Computed values

NbMo3As6 [Cm], neutral Nb-on-As antisite (site 6 of 6), 30-atom cell, from the pure elements; DFT (PBEsol); ΔEf: 2.17 eV
orthorhombic Rb2CoSe2 [No. 72]; PBE0 (remark: not the ground state); calculated largest energy gap near the Fermi level: 3.336 eV; calculated energy gap between occupied and unoccupied states: 3.336 eV; largest atomic spin magnetic moment: 2.614 μ_B